Simulation summary

LiLa2WO6 (space group P2_1/c) by r2SCAN+U → magnitude of the spin contribution to the tungsten magnetic moment in the presence of SOC 0.40 μ_B
NaHgUBr6 (space group P-31c) by r2SCAN+rVV10 → magnitude of the spin contribution to the uranium magnetic moment in the presence of SOC 1.32 μ_B
RaZnAm2O5 (space group I4/mcm) by r2SCAN meta-GGA → magnitude of the spin contribution to the americium magnetic moment in the presence of SOC 5.19 μ_B, total spin moment M_spin with spin–orbit coupling (SOC) 11.66 μB per formula unit
GdThPd2 (space group Amm2) by r2SCAN meta-GGA → magnitude of the spin contribution to the gadolinium magnetic moment in the presence of SOC 7.11 μ_B, total spin moment M_spin with spin–orbit coupling (SOC) 7.46 μB per formula unit
MgNpO4 (space group Cmmm) by r2SCAN+U → magnitude of the spin contribution to the neptunium magnetic moment in the presence of SOC 0.87 μ_B
CsRb2PuF6 (space group P21/c) by r2SCAN+U → magnitude of the spin contribution to the plutonium magnetic moment in the presence of SOC 4.22 μ_B, total spin moment M_spin with spin–orbit coupling (SOC) 4.86 μB per formula unit
CoRhSb2 (space group Pmma) by r2SCAN meta-GGA → magnitude of the spin contribution to the cobalt magnetic moment in the presence of SOC 0.95 μ_B
Tl4Ce3ScS8 (space group R-3m) by r2SCAN+rVV10 → magnitude of the spin contribution to the cerium magnetic moment in the presence of SOC 0.97 μ_B, total spin moment M_spin with spin–orbit coupling (SOC) 2.97 μB per formula unit
CaAc2NpO6 (space group P2_1/c) by r2SCAN+U → magnitude of the spin contribution to the neptunium magnetic moment in the presence of SOC 2.46 μ_B, total spin moment M_spin with spin–orbit coupling (SOC) 2.87 μB per formula unit
Pu2Hf2O5S2 (space group I4/mmm) by r2SCAN meta-GGA → magnitude of the spin contribution to the plutonium magnetic moment in the presence of SOC 4.40 μ_B, total spin moment M_spin with spin–orbit coupling (SOC) 9.75 μB per formula unit
CuMoSbO6 (space group P42nm) by r2SCAN+U → magnitude of the spin contribution to the copper magnetic moment in the presence of SOC 0.69 μ_B, magnitude of the spin contribution to the molybdenum magnetic moment in the presence of SOC 0.55 μ_B
Pd4Pt7In (space group P-1) by r2SCAN meta-GGA → magnitude of the spin contribution to the palladium magnetic moment in the presence of SOC 0.00 μ_B, magnitude of the spin contribution to the platinum magnetic moment in the presence of SOC 0.00 μ_B, total spin moment M_spin with spin–orbit coupling (SOC) 0.00 μB per formula unit
Tl3Re2NBr10 (space group I4/mmm) by r2SCAN+rVV10 → magnitude of the spin contribution to the rhenium magnetic moment in the presence of SOC 0.72 μ_B, magnitude of the spin contribution to the nitrogen magnetic moment in the presence of SOC 0.25 μ_B
Ra2MnThO6 (space group Fm-3m) by r2SCAN+U → magnitude of the spin contribution to the manganese magnetic moment in the presence of SOC 2.73 μ_B
TlNiAu2O6 (space group C2/c) by r2SCAN+U → magnitude of the spin contribution to the nickel magnetic moment in the presence of SOC 1.15 μ_B, total spin moment M_spin with spin–orbit coupling (SOC) 1.01 μB per formula unit
sodium dineptunate (space group P2_1/c) by r2SCAN meta-GGA → magnitude of the spin contribution to the neptunium magnetic moment in the presence of SOC 0.78 μ_B